Simulation summary

According to r2SCAN, MnFe$_4$ (No. 12) has a magnetic moment of 2.6 μB per atom.
According to PET-OMat-S (machine-learned potential), BaMn$_2$N$_3$ (No. 63) has a formation energy of -0.6 eV per atom.
At the vdW-DF3-opt2 level, BaNiGe$_2$ (No. 63) (lattice fixed to that of BaNiSn$_2$) shows a density of states within about 0.2 eV of the Fermi level of 0.750 states/eV per atom.
According to r2SCAN, Hf$_5$Pt$_3$ (No. 115) (lattice fixed to that of Ti$_5$Pt$_3$) has a mean distance to the nearest neighbour of 2.559 Å and a mean distance from the Hf site to its first shell of neighbours of 2.564 Å.
According to PBEsol, Zn$_3$SeTe$_2$ (No. 119) has an elastic Debye temperature of 237.0 K.
At the HSE06 level, PdIrSi2 (P4mm) shows a density of states within about 0.2 eV of the Fermi level of 0.240 states/eV per atom and a mean Fermi velocity of 7.428 10⁵ m/s.
According to HSE06, PdFeO$_2$ (No. 166) (remark: doubtful: the result may owe much to the strain of another method's geometry) has a largest spin moment on one atom of 1.061 μB.
At the RPA@r²SCAN level, Ti2VAu (P42/mmc) shows a formation energy of -0.2 eV per atom.
According to MACE-MPA-0 (machine-learned potential), VWTa$_2$C$_4$ (No. 166) has a volume of 10 Å³ per atom.
According to PET-MAD-S 1.6 (machine-learned potential), Sr$_2$ZnH$_6$ (No. 139) has a lowest optical phonon at the zone centre (negative if imaginary) of -318.4 cm⁻¹.
At the rVV10 level, C$_{28}$H$_{22}$O$_2$S$_4$ (No. 14) (external pressure of 0.5 GPa) (remark: doubtful: two programs disagree under rVV10) shows an electron effective mass of 2.57 electron masses.
At the PBEsol level, a sheet of Sn2SSe shows a mean distance to the nearest neighbour of 2.626 Å, a height between the outermost atoms of 2.760 Å, a lattice constant a of 4.127 Å, a lattice constant b of 4.224 Å and a mean distance from the Sn site to its 3 nearest neighbours of 2.752 Å.
At the MACE-MPA-0 (machine-learned potential) level, Mg$_3$Zn$_4$S$_5$Se$_2$ (No. 160) (remark: without LO-TO splitting) shows a highest zone-center phonon of 358 cm⁻¹.
At the r2SCAN level, Hf4Ti2SiGe3 (Amm2) shows a calculated band gap of 0.0 eV.
At the PBEsol level, infinite-layer nickelate GdNiO$_2$ shows a volume of 12 Å³ per atom.
According to HSE06, LaPdPb (No. 187) (remark: doubtful: it includes the strain energy of another functional's geometry) has a formation energy of -0.9 eV per atom.
According to PET-MAD-S 1.6 (machine-learned potential), TaTi$_6$ (No. 139) (remark: without LO-TO splitting) has a highest zone-center phonon of 217 cm⁻¹.
At the OFR2 level, ZnMn2TiO6 (R3) shows a largest spin moment on one atom of 4.089 μB.
According to DD-r²SCANH, fcc argon (No. 225) (external pressure of 6 GPa) has a calculated band gap of 14.3 eV. Experimentally, Ar (solid, Fm-3m) at ambient pressure has a band gap of 14.16 eV (4.2 K, exciton absorption series limit).
According to MACE-MPA-0 (machine-learned potential), MnRh$_2$In$_4$ (No. 123) has a shear modulus (Hill average) of 30.84 GPa, a Young's modulus (Hill average) of 83.39 GPa, an elastic constant C11 of 155.3 GPa, an elastic constant C12 of 39.88 GPa, an elastic constant C13 of 84.75 GPa and an elastic constant C33 of 116.5 GPa.
At the r2SCAN level, DyCu2Pb (Fm-3m) shows an elastic constant C12 of 60.51 GPa, an elastic constant C44 of 29.86 GPa, a largest spin moment on one atom of 4.626 μB, a Poisson's ratio (Hill average) of 0.360, a longitudinal speed of sound in a polycrystal of 2.990 km/s and a transverse speed of sound in a polycrystal of 1.399 km/s.
At the evGW0@r²SCAN level, Be$_4$Zn$_2$Se$_5$Te (No. 156) (+1% biaxial strain parallel to (0001), zero out-of-plane strain) shows a calculated smallest direct gap of 3.412 eV.
At the PBEsol level, Co$_3$PdNi$_4$ (No. 12) shows a shortest distance from Pd to its first shell of neighbours of 2.519 Å and a longest distance from Pd to its first shell of neighbours of 2.557 Å.
According to PET-OMat-S (machine-learned potential), NbTiMoS$_6$ (No. 156) (remark: doubtful: it includes the strain energy of another functional's geometry) has a formation energy of -1.0 eV per atom.